Simulation summary

Crystal, Space group, Theory, Mean interband ε2 from 800 to 2500 nm
Hf₆BBi₂, No. 189, r2SCAN meta-GGA, 31
TmAu₄, No. 87, r2SCAN meta-GGA, 23
NbIrGa, No. 189, r2SCAN meta-GGA, 20
Ca₂AgAl₄Si₃, No. 115, r2SCAN meta-GGA, 24
Ti₂Pd₃Au₂, No. 12, r2SCAN meta-GGA, 34
LaCuPb, No. 194, r2SCAN meta-GGA, 27
Ti6SnBi2, P-62m, r2SCAN meta-GGA, 43
CaY₂Al₆, No. 191, r2SCAN meta-GGA, 23
PdAg8, I4/mmm, r2SCAN meta-GGA, 24
Heusler Cu₂ZrAl, -, r2SCAN meta-GGA, 9.2
HfNbGe, No. 139, r2SCAN meta-GGA, 32
MoNiB2, P21/m, r2SCAN meta-GGA, 31
Zr₄GaC₂As, No. 187, r2SCAN meta-GGA, 19
Ta₆Mo₅Ga, No. 71, r2SCAN meta-GGA, 51
Ti₄CrIr₃, No. 123, r2SCAN meta-GGA, 37
Pd₈Sn₂S, No. 71, r2SCAN meta-GGA, 32
YbAg₂Si₂, No. 139, r2SCAN meta-GGA, 32
PuAgSn, No. 194, r2SCAN meta-GGA, 26
Ti₂IrPt, No. 123, r2SCAN meta-GGA, 20
TaCrPt₂, No. 123, r2SCAN meta-GGA, 31
BaCa₂Mg₂Ga₂, No. 166, r2SCAN meta-GGA, 20
MgTa3Ru4, Pmmm, r2SCAN meta-GGA, 28
CaAlGe₂, No. 164, r2SCAN meta-GGA, 3.8
FeCoP2, P21/m, r2SCAN meta-GGA, 15
La₂Ru₃Si, No. 166, r2SCAN meta-GGA, 50
La₂Au₄ZnGe₃, No. 115, r2SCAN meta-GGA, 30
FeRhIr, P3m1, r2SCAN meta-GGA, 74
Y3ZrPt12, P4/mmm, r2SCAN meta-GGA, 16
ScTa₄C₄, No. 87, r2SCAN meta-GGA, 36
Zr₂CoPTe, No. 194, r2SCAN meta-GGA, 10
Pd3Pt3Ga2, Pmmm, r2SCAN meta-GGA, 28
TiVMoZn, No. 99, r2SCAN meta-GGA, 40